We ran PET-OMat-S (machine-learned potential) on HfTa3WC5 (I4mm) and found that its modulus of rigidity (Hill average) is 180.9 GPa, its Young's modulus (Voigt–Reuss–Hill average) is 452.4 GPa, its single-crystal elastic constant C11 is 540.6 GPa, its single-crystal elastic constant C12 is 232.7 GPa, its single-crystal elastic constant C13 is 129.9 GPa and its single-crystal elastic constant C33 is 656.4 GPa.

In the lab, Cr2N (P-31m) shows a work function of 3.45 eV (film, ion-plasma coating, glow-discharge cleaned, contact potential difference). We ran DFT (LDA) on the (10-10) facet of hexagonal chromium heminitride (d_slab = 8.2 Å) and found that its vacuum work function is 4.25 eV.

When the (100) surface of Rb2AuCuTe2 (C2/m) (8.0 Å film) is calculated with DFT-r2SCAN, the EA is 1.92 eV.

In experiments on ThC (Fm-3m), a = 5.342 Å (B1 (NaCl)). When NaCl-type thorium(IV) carbide is calculated with DFT-r2SCAN, the unit cell dimension a is 5.362 Å.

When the (11-20) facet of Eu2PI (R-3m) (d_slab = 4.3 Å) is calculated with DFT-r2SCAN, the calculated band gap is 0.51 eV.

We ran DFT-r2SCAN on Ti3Fe2Ga (P4/mmm) and found that its unit cell dimension a is 2.937 Å, its c-axis lattice parameter is 9.490 Å, its mass density is 6.594 g/cm^3, its mean NN distance is 2.579 Å and its minimum interatomic distance is 2.544 Å.

We ran DFT-r2SCAN on the (001) facet of FePt3Ga (C2/c) (d_slab = 6.6 Å) and found that its density of states N(E) averaged over approximately E_F ± 0.2 eV is 0.513 states/eV per atom and its highest spin magnetic moment among all atomic sites is 3.519 μ_B.

We ran r2SCAN+D3(BJ) on As_Te (next to 3 Ta) in TaW3Se6Te2 (P3m1) (1 out of 6) and found that its ΔE_sub is 0.56 eV.

Experimentally, Al (Fm-3m) has a work function of 4.08 eV (approximate, electrode metal). When the (10-11) facet of aluminium (Al) (R-3m) (d_slab = 12.2 Å) is calculated with SCAN+rVV10, the vacuum work function is 4.07 eV.

When the (11-20) facet of Ni2SnSb (P-6m2) (d_slab = 7.8 Å) is calculated with vdW-DF, the vacuum work function is 4.45 eV.

When Ag2AlGaS4 (I-4) is calculated with DFT-r2SCAN, the mass density is 4.291 g/cm^3, the mean NN distance is 2.336 Å, the unit cell dimension a is 5.737 Å, the c-axis lattice parameter is 10.36 Å, the average distance from Ga to its 4 nearest neighbors is 2.285 Å and the average distance from Al to its 4 nearest neighbors is 2.258 Å.

We ran DFT-r2SCAN on the (100) facet of In3Ga2Sn2 (C2/m) (d_slab = 15.3 Å) and found that its mean NN distance is 2.931 Å, its extent of the slab's atomic coordinates along the surface normal is 14.11 Å and its minimum interatomic distance is 2.656 Å.

We ran DFT-PBEsol on neutral Be_W in Be12W (I4/mmm) (52-atom simulation cell, W-rich chemical potentials) and found that its E_f is 2.57 eV.

When Hf_Zr in ZrNb2CN2 (P-3m1) (1 out of 4) is calculated with DFT-HSE06, the density of states N(E) averaged over approximately E_F ± 0.4 eV is 0.300 states/eV per atom.

When Zr2N2Te (P63/mmc) is calculated with DFT-PBEsol, the density of states N(E) averaged over approximately E_F ± 0.4 eV is 0.118 states/eV per atom.

When an isolated sheet of CrGe2F6 (P-1) (2L) is calculated with r2SCAN+rVV10 (remark: doubtful), the effective mass of electrons is 1.99 m_e.

We ran r2SCAN+D3(BJ)-ATM on the (110) facet of IrRh4 (I4/m) (d_slab = 12.7 Å) and found that its calculated band gap is 0.00 eV.

When Al_In (12-fold site) in Ca3In4Ge2 (P31m) (1 out of 12) is calculated with DFT-PBEsol, the density of states N(E) averaged over approximately E_F ± 0.4 eV is 0.371 states/eV per atom.

We ran DFT-r2SCAN on neutral In_Te (next to 2 Bi and 4 In) in In3BiTe4 (I4/mmm) (32-atom supercell) and found that its density of states N(E) averaged over approximately E_F ± 0.4 eV is 0.398 states/eV per atom.

When the (110) surface of Sc4AgZn (P4/mmm) (9.2 Å film) is calculated with DFT (LDA), the density of states N(E) averaged over approximately E_F ± 0.2 eV is 1.464 states/eV per atom.

When CaZn3Ge2 (C2/m) is calculated with vdW-DF3-opt2, the calculated band gap is 0.00 eV.

We ran DFT-r2SCAN on LaYO4 (Cm) and found that its effective mass of electrons is 1.28 m_e.

We ran rMS-RPBEl on S_P in RbK2P (Fm-3m) (1 out of 8) (remark: doubtful) and found that its ΔE_sub is -0.56 eV.

When the (11-20) facet of Mg2BiN (R-3m) (d_slab = 9.9 Å) is calculated with DFT-PBEsol, the vacuum work function is 4.17 eV.

We ran r2SCAN+SOC on Ga2AlB2As5 (Cm) and found that its calculated band gap is 0.71 eV.

We ran DFT-PBEsol on the (110) facet of Y3Rh2Ag (P4/mmm) (d_slab = 9.6 Å) and found that its surface energy σ is 1.19 J/m2.

We ran DFT-PBEsol on a neutral Rb vacancy (10-fold site) in Rb5AuO2Po (P4/mmm) (36-atom cell, from the pure elements) and found that its E_f is 1.92 eV.

We ran DFT-PBEsol on neutral Hf_Zr in Hf3ZrP4 (P3m1) (32-atom supercell) and found that its density of states N(E) averaged over approximately E_F ± 0.4 eV is 0.263 states/eV per atom.

When Fe_Pt (next to 12 Pt) in MgPt7 (Fm-3m) (with 14.3% iron) is calculated with DFT-r2SCAN, the unit cell dimension a is 7.813 Å, the mean distance between the dopant and its 12 nearest neighbours is 2.762 Å and the atomic volume change ΔΩ/Ω_0 is -2.025 %.

We ran DFT-HSE06 on ZnIn2SSe3 (P1) and found that its unit cell dimension a is 5.712 Å, its b-axis length is 5.715 Å and its c-axis lattice parameter is 7.022 Å.

We ran DFT-r2SCAN on the (11-20) facet of MgLu2TiO6 (R-3) (d_slab = 8.1 Å) and found that its EA is 2.76 eV.

We ran MACE-MPA-0 (machine-learned potential) on Fe substituting for Mo in TiMo2TaS8 (P-6m2) (1 in 6) (remark: doubtful: it includes the strain energy of another functional's geometry) and found that its ΔE_sub is 2.33 eV.